First-principles data

solid Cr(C10H9)2 (C10H9 has SMILES Cc1ccc2cccc[c-]12) (molecular crystal, sp. gr. P21/c, Z(primitive) = 4) was studied in PBE0-D4//rev-vdW-DF2 (remark: the same calculation in rev-vdW-DF2 missed its lab check on differences between like compounds), where its ΔE_sub (static, no vibrations) equals 115.2 kJ/mol, its ΔH_sub(298 K) estimated as ΔE_static − 2RT equals 110.2 kJ/mol and its D4 term of the sublimation energy excluding zero-point and thermal effects equals 124.1 kJ/mol.
Within DFT-r2SCAN, a zirconium-on-yttrium substitution complexed with a calcium-on-yttrium substitution in bixbyite yttrium(III) oxide (0 charge state, at the Y site coordinated by 6 O (2.28 Å) and the one coordinated by 6 O (2.25–2.33 Å)) (remark: such values missed their lab check, which had only other elements) is found to have an initial-state Y 3d core-level binding energy shift relative to the pristine crystal for an atom 3.0 Å from the defect center of 0.01 eV, an initial-state Y 3d core-level binding-energy shift relative to the perfect crystal, averaged over 2 atoms 4.6 Å from the defect center of -0.15 eV and an initial-state Y 3d core-level binding energy shift relative to the pristine crystal for an atom 5.2 Å from the defect center of -0.14 eV.
Interstitial C in Mo3Al (Pm-3n) (most stable site, C next to 4 Mo and 2 Al, C taken from diamond) was studied in PBEsol on rescaled r²SCAN geometries (remark: not checked against measurements), where its solution energy without ZPE correction equals 2.55 eV.
The reaction BaCl* + F* + SiCl4(g) → BaCl2* + SiFCl3(g) at a top Ba atom (originally bonded to 7 F) on BaF₂ (111) surface (1.48 nm² supercell) was studied in HSE06-D3(BJ)//r²SCAN+rVV10 (remark: not checked against measurements), where its energy of reaction for ligand uptake equals -0.78 eV.
One triplet O2 molecule in amorphous phase of As₂Se₃ (at the bottleneck of one simulation cell, centered 1.95 Å from the nearest atom of the unperturbed glass, shortest guest–host contact O···As 2.74 Å) was studied in r²SCAN+rVV10 (remark: a learned potential made the glass; the search can miss sites where the gas takes an electron or reacts; the top is approximate, as no saddle converged), where its hopping distance for the barrier crossing equals 2.2 Å, its max. net displacement of a matrix atom in the diffusion jump equals 1.4 Å, its E_m of that single hop from its higher-energy site (coarser settings) equals 0.03 eV and its barrier height of that single hop above the lower of its two minima, at coarser numerical settings equals 0.24 eV.
Within r²SCAN+rVV10, a polar o-phase (Pca21) Hf₀.₅Zr₀.₅O₂ (001) layer between two grounded Si-terminated CoSi₂ (001) contacts (8 cation planes thick, ordered alloy, fluorite-type CoSi2 strained to fit the film, abrupt single-domain model, polarization counted from cubic fluorite, with 1/2 O added and 1/2 H added for each outermost cation at its top interface, polarized toward the top interface, planes counted from the interface that the polarization points away from) (remark: not checked against measurements; the electrode is strained by up to 5.1%; an electrode reconstructed) is found to have a DOS at the Fermi level in cation layer 7 of 0.029 per eV per cation and a DOS at the Fermi level in cation layer 8 of 0.047 per eV per cation.
a single Nb adatom on Rh(110) was studied in transition-state theory on r²SCAN+rVV10 with PBEsol's prefactor (remark: this method missed its lab check on barriers; the adatom is metastable, as it's lower once it enters or rearranges the surface; the slab's magnetism may be an artefact; the prefactor is assumed, and may be tenfold off), where its surface exchange rate per path for the adatom at 25 °C equals 4.5e+07 s⁻¹, its surface exchange rate per path for the adatom at 100 °C equals 3.8e+08 s⁻¹, its surface exchange rate per path for the adatom at 250 °C equals 4.2e+09 s⁻¹ and its surface exchange rate per path for the adatom at 400 °C equals 1.6e+10 s⁻¹.
A chromium-on-lanthanum substitution in hexagonal lanthanum(III) oxide (total magnetic moment 3 μB for q = 0 and 4 μB for q = -1) was studied in DD-r²SCAN (remark: one vibration describes it poorly; such barriers missed their lab check, and real ones can be far lower), where its non-radiative electron-capture barrier by Marcus theory, starting from charge state 0 equals 0.06 eV.
a Pca2_1 Hf₀.₅Zr₀.₅O₂(111) ferroelectric capacitor with Ir(111) electrodes under short-circuit boundary conditions (6 cation planes thick, ordered alloy, fcc Ir strained to fit the film, abrupt single-domain model, polarization counted from cubic fluorite, with 1/2 N added for each outermost cation at its top interface, polarized away from the top interface) was studied in RPBE on r²SCAN+rVV10 geometries (remark: the same calculation in HSE06 missed its lab check), where its electron Schottky barrier height with polarization pointing away from the interface equals 2.54 eV, its Schottky barrier for electrons Φ_Bn (P toward the contact) equals 2.08 eV, its hole barrier height for polarization directed away from the interface equals 1.58 eV and its hole SBH at the interface on the head side of the polarization vector equals 2.04 eV.
The etch step *GaBr + HBr(g) → *GaBr-Br + H (on 1 As), where Br is shared with Ga (HBr splitting its H-Br bond; once the site has reacted with 1 HBr) on clean (110) facet of GaAs (cell area 1.35 nm²) was studied in RPBE//r²SCAN+rVV10 (remark: not checked against measurements; a barrierless path may exist; a higher saddle may lie on the way; the molecule first splits at other atoms; the saddle covers only a later part of the step; the saddle covers only part of the step), where its activation energy of the reverse reaction equals 0.16 eV.
An ordered monolayer of the carboxylic acid C13H26O2 (R-COOH → RCOO* + H*, R = dodecyl, H* on a surface anion) on clean wz-ZnO(101̄0) surface (1-molecule cell, 2.98 molecules/nm²) was studied in r²SCAN+rVV10 on rev-vdW-DF2 geometries (remark: this kind of calculation missed its lab check; such changes were mostly too negative), where its Φ_coated − Φ_uncoated (step in E_vac at zero band bending) equals -0.74 eV.
Within HSE06 on r²SCAN geometries, an O atom (bonded to 2 In, 1 Ga and 1 Zn; to 1 In, 1 Ga and 1 Zn without the defect; 3.05 Å from the defect) at an O vacancy holding one H (charge -1; as H on metal; the missing O was bonded to 2 In and 1 Ga; nearest metals Zn at 1.6 Å, Ga at 1.7 Å, In at 2.3 Å, In at 2.5 Å and In at 3.7 Å) in amorphous In-Ga-Zn oxide (In:Ga:Zn = 1:2:1) (remark: such values missed their lab check; a learned potential made the glass; metals trap two of the electrons, and in HSE06 such forms are almost never as stable as charge +1) is found to have a ¹⁷O quadrupolar coupling constant C_Q of 2.67 MHz.
Within LAK on r²SCAN geometries, an O atom (bonded to 3 Ga at 1.85 to 1.88 Å) in amorphous In-Ga-Zn-O (In:Ga:Zn = 1:4:1) (no defects, quench #4) (remark: such values missed their lab check; a learned potential made the glass) is found to have a ¹⁷O quadrupolar coupling constant C_Q of 5.49 MHz.
The etch step CH3F(g) → CH3 (on 1 Ta) + F (on 1 Ta) (CH3F breaking its C-F bond) on bare cubic TaN(100), distorted (1.54 nm² supercell) was studied in rev-vdW-DF2//r²SCAN+rVV10 (remark: not checked against measurements; its electronic state is in doubt; the ideal slab's distortion is peculiar to this cell), where its energy of adsorption before the reaction step (negative if bound) equals -0.24 eV and its product energy with respect to the separated reactants equals -2.99 eV.
OH⁻ attack on a Si(OH)₃-Ge(GeH₃)₃ cluster representing SiGe with Si–Ge bond rupture in aqueous medium (3 additional explicit H₂O, etchant at 1 mol L⁻¹, associative reaction path) was studied in r²SCAN-D4/SMD//B3LYP-D4 (remark: this method missed its lab check), where its Gibbs free energy of the reactant complex relative to the separated reactants at 25 °C equals -23.6 kJ/mol, its G(TS1) − G(separated reactants) for Si–O formation at 25 °C equals 32.3 kJ/mol, its free energy of intermediate 1 (adduct) at 25 °C with respect to the separated reactants equals -2.6 kJ/mol, its ΔG(IM2) relative to isolated reactants (bond cleaved, new group on central atom, T = 25 °C) equals -66.8 kJ/mol, its Gibbs free energy of TS3 (H transfer) relative to the separated reactants at 25 °C equals -51.7 kJ/mol and its relative Gibbs energy of the post-reaction complex (25 °C, separated reactants as zero) equals -99.3 kJ/mol.
the reaction Ti(N(CH3)2)2Cl2* → Ti(N(CH3)2)2Cl* + Cl* on Si-terminated C54-TiSi2(111) precovered with 17.6 Ti per nm² (1.36 nm² cell) was studied in harmonic transition-state theory on rev-vdW-DF2 (remark: this method missed its lab check on clean surfaces' barriers; the program warned about an electronic state; may be too fast, as any rise to the separated fragments isn't counted), where its log10 of the reactive sticking coefficient at 300 °C equals 0.0.